## AlCr<sub>2</sub>InO<sub>6</sub> [#146]
r2SCAN+SOC results
magnetic anisotropy constant: 0.020 MJ/m³
magnetic anisotropy energy: 0.0062 meV per magnetic atom

## I41md NbP(001) on Pnma YF3(010)
r2SCAN+rVV10 results
shortest distance across: 3.12 Å
interface dipole: -0.09 eV

## O<sub>8</sub>SiZr<sub>3</sub> [#121], Cl-for-O substitution, site 8i at 0.2 0.2 0.42, in the growth that favours it most
r2SCAN with HSE06 band edges results
remark: further charges may be stable
formation energy with Fermi level in mid gap: 0.67 eV

## PuSb [P4/mmm], 121Sb Mössbauer spectrum
r2SCAN+rVV10 results
isomer shift against InSb (Sb): 0.38 mm/s
quadrupole coupling (Sb): -13.90 mm/s
field gradient Vzz (Sb): 31.7 ×10²¹ V/m²

## C<sub>13</sub>H<sub>9</sub>NO<sub>3</sub> [#2]
r2SCAN+rVV10 results
mean Bader charge (H): 0.09 e

## C6H10MnN8O [P-1]
r2SCAN+SOC results
magnetic anisotropy constant: 0.014 MJ/m³
magnetic anisotropy energy: 0.022 meV per magnetic atom

## Ga<sub>2</sub>IrSn [#63]
r²SCAN results
field gradient Vzz (Ir): 11.9 ×10²¹ V/m²
field gradient's asymmetry (Ir): 0.78
quadrupole coupling size (Ir): 235 MHz
highest NQR line (Ir): 129 MHz

## O<sub>6</sub>PaSr<sub>3</sub> [#148]
HSE results
computed band gap: 0.45 eV

## K<sub>2</sub>RbS<sub>7</sub>U<sub>2</sub> [#63]
r2SCAN+rVV10 results
magnetic moment: 0.08 μB/atom

## CFe<sub>2</sub>Ga<sub>2</sub>Sc [#123]
r²SCAN results
Curie Weiss temperature: -175 K

## AsInS<sub>3</sub> [#36], Gd-for-In substitution, in the growth that favours it most
r2SCAN+rVV10 with HSE06 band edges results
formation energy with Fermi level at valence band top (charge 0): 0.74 eV
formation energy with Fermi level at valence band top (charge -1): 2.51 eV
formation energy with Fermi level at valence band top (charge -2): 3.57 eV

## Pr6RuBr10 [P-1]
r2SCAN+rVV10 shifted to the HSE06 gap results
remark: 4f levels left out
onset of direct absorption at 10 per μm: 1.93 eV

## AuS<sub>3</sub>ScSn [#63]
r²SCAN results
field gradient Vzz (Au): -41.9 ×10²¹ V/m²
field gradient's asymmetry (Au): 0.03
quadrupole coupling size (Au): 555 MHz
highest NQR line (Au): 277 MHz

## Cu<sub>2</sub>S<sub>4</sub>SnTl<sub>2</sub> [#72], on the r2SCAN structure
G₀W₀@r2SCAN results
computed least direct gap: 1.61 eV

## CoRh<sub>4</sub>V<sub>4</sub> [#139]
r2SCAN+SOC results
magnetic anisotropy constant: 0.029 MJ/m³
magnetic anisotropy energy: 0.0043 meV per magnetic atom

## monolayer MoO<sub>3</sub> stacked on monolayer Bi<sub>2</sub>Te<sub>3</sub>
r2SCAN+rVV10 results
remark: unreliable, as it has next to no gap
spacing: 2.948 Å